We ran LDA on hexagonal ZrSiC2 (space group P6_3mc) (remark: doubtful: it includes the strain energy of another functional's geometry) and found that its E_form is 0.04 eV per atom.

When monoclinic ordered In0.8Ga0.2P0.6Sb0.4 (space group Cm) is calculated with LAK (remark: doubtful: it includes the strain energy of another functional's geometry), the E_form is -0.33 eV per atom.

We ran PBEsol on tetragonal barium aluminum tantalate (space group P4/mmm) and found that its E_form is -3.18 eV per atom.

When monoclinic ordered In1.5Ga1.5N2As (space group Cm) is calculated with PBEsol, the E_form is -0.03 eV per atom.

When hexagonal Zr3V2Ge3 (space group P6_3/mcm) is calculated with PBE, the E_form is -0.66 eV per atom.

We ran PBEsol+D3(BJ) on beta-germanium(IV) nitride (started as P63/m) (remark: doubtful: it includes the strain energy of another functional's geometry) and found that its E_form is -0.20 eV per atom. As measured, Ge3N4 (phase not stated) has a formation enthalpy of -65.3 kJ/mol (298 K).

We ran PBE on monoclinic ZrO2 (space group P21/c) (remark: doubtful: it includes the strain energy of another functional's geometry) and found that its E_form is -3.42 eV per atom. In experiments on it, the formation enthalpy is -263.04 kcal/mol (α, monoclinic, single crystal, 298.15 K).

We ran RPBE on NbC (space group P-6m2) (remark: doubtful: it includes the strain energy of another functional's geometry) and found that its E_form is -0.21 eV per atom. As measured, NbC (B1, Fm-3m) has a formation enthalpy of -33.7 kcal/mol (298 K).

We ran LDA on PbRu2HfO6 (space group P4/mmm) and found that its E_form is -1.62 eV per atom.

When tetragonal V2RuFe (space group P4/mmm) is calculated with PBE, the E_form is -0.21 eV per atom.

We ran r²SCAN+rVV10 on monoclinic ordered MoS1.5Se0.5 (space group Cm) (remark: doubtful: it includes the strain energy of another functional's geometry) and found that its E_form is -0.97 eV per atom.

We ran PBE on monoclinic ordered AlP0.25As0.75 (space group Cc) and found that its E_form is -0.52 eV per atom.

When tetragonal ordered Fe2Sb0.5As0.5 (space group P4mm) is calculated with PET-OMat-S (machine-learned potential), the E_form is 0.04 eV per atom.

When beta-trimagnesium diarsenide (space group P-3m1) is calculated with PBEsol, the E_form is -0.61 eV per atom. Measurements on Mg3As2 (phase not stated) find a formation enthalpy of -440 kJ/mol (298 K, Knudsen effusion mass spectrometry).

We ran SevenNet-0 (machine-learned potential) on hexagonal MnNi3 (space group P-6m2) and found that its E_form is 0.05 eV per atom.

We ran PBE+D3(BJ) on Ga4TeSe2S (space group P3m1) and found that its E_form is -0.50 eV per atom.

When trigonal ScGa3Al2N6 (space group P3m1) is calculated with PET-MAD-S 1.6+D3(BJ) (machine-learned potential), the E_form is -1.21 eV per atom.

When CoNiAu2Sn4 (space group C2/m) is calculated with SCAN (remark: doubtful: it includes the strain energy of another functional's geometry), the E_form is -0.21 eV per atom.

When monoclinic Ga2B2AsPSb2 (space group Pm) is calculated with PBE, the E_form is 0.17 eV per atom.

When orthorhombic ordered Ta0.6Nb0.4N (space group Amm2) is calculated with LDA, the E_form is -1.54 eV per atom.

We ran LDA on tetragonal tungsten digermanide (space group I4/mmm) (remark: doubtful: it includes the strain energy of another functional's geometry) and found that its E_form is 0.01 eV per atom.

When tetragonal CrVHfN3 (space group I4mm) is calculated with MACE-MPA-0 (machine-learned potential), the E_form is -1.12 eV per atom.

We ran PBE on cubic KInSn (space group F-43m) and found that its E_form is -0.08 eV per atom.

When orthorhombic ordered GeZr0.5Ti0.5O3 (space group Pmm2) is calculated with r2SCAN (remark: doubtful: it includes the strain energy of another functional's geometry), the E_form is -2.34 eV per atom.

We ran PBE+U on monoclinic K3V2SbO6 (space group C2/m) and found that its E_form is -2.00 eV per atom.

When monoclinic ordered Ge0.3Si0.7 (space group Cm) is calculated with SevenNet-0 (machine-learned potential), the E_form is -0.01 eV per atom.

We ran PBE+D3(BJ) on rhombohedral ReSSe (space group R3m) and found that its E_form is -0.27 eV per atom.

When hexagonal NbMoN2 (space group P-6) is calculated with SevenNet-l3i5 (machine-learned potential), the E_form is -0.74 eV per atom.

We ran PBE on tetragonal ordered InAs0.25Sb0.75 (space group P-4m2) and found that its E_form is -0.14 eV per atom.

We ran PET-OMat-S (machine-learned potential) on orthorhombic SrZn2 (space group Cmmm) and found that its E_form is -0.26 eV per atom.

When hexagonal AuAg2Sb (space group P-6m2) is calculated with PBEsol, the E_form is 0.12 eV per atom.

When SnGe3Se4 (space group Pm) is calculated with optB88-vdW (remark: doubtful: it includes the strain energy of another functional's geometry), the E_form is -0.34 eV per atom.